DFT results

formula, system, functional, "min. WBI, Ta–O(ligand carboxyl)", Ta–O(ligand carboxyl) Wiberg bond order (max.), WBI of the Ta–N bond to the ligand's amino group, Ta–oxo Wiberg bond index, WBO(Ta–OH), Ta–O(H2O) WBI
[TaO(C2H4NO2)2(OH)(H2O)] species in an aqueous medium, "distorted pentagonal bipyramidal, singlet, ligand bound by 2 amine N and 2 carboxyl O; ligand, in any protonation state: glycinate", ωB97M-V/SMD//B3LYP-D4 with no outer waters, 0.48, 0.50, 0.41, 1.76, 0.75, 0.23